crystal, space group, case, method, basal-plane resistivity due to electron-phonon scattering at 300 K [μΩ cm], ρph(300 K) along c [μΩ cm], electron-phonon mass enhancement parameter λ, electron mean free path at 300 K [nm]
Hf2TaW2N5, P3m1, at the lattice parameters of Ti2TaW2N5, DFT-PBEsol, 18.97, 90.86, 0.245, 9.888
ordered Ta1.5Nb0.5W, P4/mmm, -, DFT-r2SCAN, 11.72, 22.45, 0.661, 5.491